MoZrPdSe6 (Cm), 2D sheet, 1-layer slab by HSE06+D3(BJ) -> calculated bandgap 0.00 eV
ScSeS (C2/m) by r²SCAN+SOC -> calculated bandgap 0.37 eV
InTl4I5 (010) surface (Immm), 10.3 Å thick film by HSE06 -> calculated bandgap 2.84 eV
Ga6P5As (10-10) surface (P31m), 5.8 Å thick film by HSE06 -> calculated bandgap 1.73 eV